DFT results

Formula, Space group, Case, Functional, Remark, Result
LiTi3N4, "C2/m, no. 12", spin-orbit: if heavy, r²SCAN, -, "lowest principal value of ρe-ph at 300 K from r2SCAN with any correction for spin-orbit interaction 26.38 μΩ·cm; ratio of worst-direction to best-direction resistivity in r2SCAN, after any SOC correction 1.39; phonon-limited resistivity at 77 K from the Ziman formula (r2SCAN, including any spin-orbit correction) 1.87 μΩ·cm; phonon-limited TCR at 300 K 0.473 % per K; Drude relaxation time at 300 K (r2SCAN, with any spin-orbit correction) 10.8 fs; unscreened free-carrier plasma energy (r2SCAN meta-GGA, any SOC correction included) 3.87 eV"
YAgTe2, "P3m1, no. 156", "temperature: 900, bands: hse06, carriers: holes, doping: 19", "AMSET without the carriers' screening of phonons (r2SCAN's bands fitted to HSE06's, with spin-orbit coupling)", -, AMSET-calculated hole mobility μh at 900 K 15 cm2/V·s; hole drift mobility along the second-best axis at T = 900 K from AMSET 14 cm2/V·s; POP share of the total hole scattering rate at 900 K (pure crystal) 96 %; intrinsic hole–polar-phonon scattering rate at 900 K 210.0 per ps; AMSET carrier mobility at a p-type doping level of 10¹⁹ cm⁻³ and T = 900 K 14 cm2/V·s; electrical conductivity σ computed with AMSET for 10¹⁹ cm⁻³ hole doping at 900 K 23 S/cm
ordered Hf0.125Zr0.875N, "Fm-3m, no. 225", -, r²SCAN, -, magnetic moment per atom 0.00 Bohr magnetons per atom
Sc23VO32, "P4/mmm, no. 123", -, r²SCAN, -, formation energy per atom -3.42 eV atom⁻¹
Li6SnGe, P4/mmm, -, r²SCAN, -, electrical resistivity at 300 K 17.2 μΩ·cm
(110)-oriented LiScNiSi surface, "F-43m, no. 216", non-spin-polarized, r²SCAN, may be polar, γ_surf 1.48 J m-2
Zr2TiS3Br3, Pmmn, -, r2SCAN+rVV10, -, cell volume per atom 23.5 Å³ per atom
PtZrO4, "Cmmm, no. 65", -, r²SCAN, -, crystallographic density Dx 8.14 g/cm^3; energy relative to competing phases 65 meV/atom; cohesive energy (E_coh) 5.91 eV atom⁻¹